| Compound | Symmetry | System | Functional | Remark | Result |
|---|---|---|---|---|---|
| Pd5Ti3 | P4/mmm | uniaxially strained by +2.4% along [100] | EAM (force field) | - | strain energy E_s 0.145 meV atom⁻¹; σ (uniaxial, tension positive) 0.065 GPa |
| NbZrHf2S8 | P3m1 | - | HSE06+D3(BJ) | doubtful: the run may have ended in a false, metastable or unconverged electronic or spin state | electronic DOS in a window of about ±0.4 eV centered on the Fermi energy 0.149 states/eV per atom |
| Cs3KI4 | Cmmm | in the unit cell of KTl3I4 | CAM-B3LYP | - | theoretical smallest direct gap 7.623 eV |
| Cu3Pd4Pt | Pmmm | - | DFT (PBEsol) | - | frequency of the lowest Γ-point optical mode (negative values denote imaginary frequencies) 88.19 cm-1 |